Simulation summary

Crystal & Symmetry & Method & Shear modulus (Hill average) [GPa] & Young's modulus (Hill average) [GPa] & Elastic constant C11 [GPa] & Elastic constant C12 [GPa] & Elastic constant C13 [GPa] & Elastic constant C33 [GPa] \\
\hline
Sn$_3$Ge$_{12}$Si & R3m, no. 160 & GGA-PBEsol & 37.77 & 93.94 & 114.1 & 37.73 & 30.19 & 125.4 \\
EuPd5 & P6/mmm & PET-OMat-S (machine-learned potential) & 47.08 & 124.4 & 166.7 & 83.73 & 82.28 & 217.6 \\